Computed values

Nb₂Pd₉Sb (P4/mmm), Cr substitutional on Nb, 1/4 substitution
functional: PBEsol+DMFT
max. long-lived d moment (PM state): 4.481 μB
highest instantaneous on-site magnetic moment of the d electrons: 4.543 μB

CoNi₂ (Immm)
functional: PBEsol+DMFT
max. long-lived d moment (PM state): 1.150 μB
highest instantaneous on-site magnetic moment of the d electrons: 1.703 μB
mass enhancement factor: 2.528

Co₄PtNi₄ (I4/mmm), (110) face, 10.6 Å thin film
functional: PBEsol+DMFT
max. long-lived d moment (PM state): 1.656 μB
highest instantaneous on-site magnetic moment of the d electrons: 1.891 μB
mass enhancement factor: 3.642

La2MnIr3P4 (P-4m2)
functional: PBEsol+DMFT
max. long-lived d moment (PM state): 1.624 μB
highest instantaneous on-site magnetic moment of the d electrons: 2.466 μB

YTiGe (I4/mmm), (100) face, 8.0 Å thin film
functional: PBEsol+DMFT
max. long-lived d moment (PM state): 0.926 μB
highest instantaneous on-site magnetic moment of the d electrons: 1.869 μB
mass enhancement factor: 1.297

CoNi₂AgAl₄ (P4/mmm)
functional: PBEsol+DMFT
max. long-lived d moment (PM state): 0.332 μB
highest instantaneous on-site magnetic moment of the d electrons: 1.314 μB

RhNiP (P4/nmm)
functional: PBEsol+DMFT
max. long-lived d moment (PM state): 0.033 μB
highest instantaneous on-site magnetic moment of the d electrons: 1.188 μB

delafossite cuprous aluminate (R-3m), Ti substitutional on Cu, 1/13 substitution
functional: PBEsol+DMFT
max. long-lived d moment (PM state): 2.204 μB
highest instantaneous on-site magnetic moment of the d electrons: 2.389 μB

Sr₄RuGaO₈ (Cmmm), neutral Sr self-interstitial, supercell size: 28 atoms
functional: PBEsol+DMFT
remark: not the ground state
max. long-lived d moment (PM state): 1.697 μB
highest instantaneous on-site magnetic moment of the d electrons: 2.048 μB

CaCo₂As₂ (P4/nmm)
functional: PBEsol+DMFT
max. long-lived d moment (PM state): 0.375 μB
highest instantaneous on-site magnetic moment of the d electrons: 1.456 μB
mass enhancement factor: 1.513

D03 Fe₃Ga, Ni substitutional on Ga, with 25% nickel
functional: PBEsol+DMFT
max. long-lived d moment (PM state): 2.292 μB
highest instantaneous on-site magnetic moment of the d electrons: 2.587 μB

iron(II) selenate (Pmn2₁), (100) face, 11.9 Å thin film
functional: PBEsol+DMFT
remark: not the ground state
max. long-lived d moment (PM state): 3.878 μB
highest instantaneous on-site magnetic moment of the d electrons: 3.895 μB

RhNi3 (I4/mmm), (100) surface, 3.5 Å film
functional: PBEsol+DMFT
max. long-lived d moment (PM state): 0.657 μB
highest instantaneous on-site magnetic moment of the d electrons: 1.232 μB
mass enhancement factor: 2.755

SrCoTeO₅ (C2/c), (010) face, 9.4 Å thin film
functional: PBEsol+DMFT
max. long-lived d moment (PM state): 2.883 μB
highest instantaneous on-site magnetic moment of the d electrons: 2.923 μB

Ba₂V₃O₉ (P2₁)
functional: PBEsol+DMFT
max. long-lived d moment (PM state): 0.994 μB
highest instantaneous on-site magnetic moment of the d electrons: 1.575 μB

Fe₂Co₂Al (R-3m), (10-11) face, 9.9 Å thin film
functional: PBEsol+DMFT
max. long-lived d moment (PM state): 2.573 μB
highest instantaneous on-site magnetic moment of the d electrons: 2.764 μB

Ti₂Cu₃Al (Cmmm), (100) face, 4.1 Å thin film
functional: PBEsol+DMFT
max. long-lived d moment (PM state): 0.702 μB
highest instantaneous on-site magnetic moment of the d electrons: 1.791 μB
mass enhancement factor: 1.501

cobalt pyrophosphate (P2₁/c), (010) face, 14.5 Å thin film
functional: PBEsol+DMFT
remark: not the ground state
max. long-lived d moment (PM state): 2.947 μB
highest instantaneous on-site magnetic moment of the d electrons: 2.958 μB

L10 VRh
functional: PBEsol+DMFT
max. long-lived d moment (PM state): 0.392 μB
highest instantaneous on-site magnetic moment of the d electrons: 1.922 μB
mass enhancement factor: 1.371

MgPtPd₄ (Cmmm)
functional: PBEsol+DMFT
max. long-lived d moment (PM state): 0.059 μB
highest instantaneous on-site magnetic moment of the d electrons: 0.652 μB
mass enhancement factor: 1.073

MnPd₄Zn₃ (Pmmm)
functional: PBEsol+DMFT
max. long-lived d moment (PM state): 3.967 μB
highest instantaneous on-site magnetic moment of the d electrons: 4.041 μB

FePt₂Au (R-3m)
functional: PBEsol+DMFT
max. long-lived d moment (PM state): 2.753 μB
highest instantaneous on-site magnetic moment of the d electrons: 2.916 μB

TiFe2Al (Fm-3m), neutral Al-on-Fe antisite, 32-atom cell
functional: PBEsol+DMFT
max. long-lived d moment (PM state): 0.392 μB
highest instantaneous on-site magnetic moment of the d electrons: 1.700 μB

CrPt2Pd (P4/mmm), neutral Cr vacancy, 32-atom cell
functional: PBEsol+DMFT
max. long-lived d moment (PM state): 3.700 μB
highest instantaneous on-site magnetic moment of the d electrons: 3.903 μB